Computed values

r²SCAN with a full core hole predicts that the mean spectrum of 8 random O atoms in InGaZnO₄ (amorphous, low density, 5.53 g/cm³) (defect-free, quenched sample 6, 1 eV broadening, energy scale calibrated to ZnO's measured peak) (remark: not checked against measurements; a learned potential made the glass) has an absorption cross-section at the only O K-edge peak of 1.00 Mb.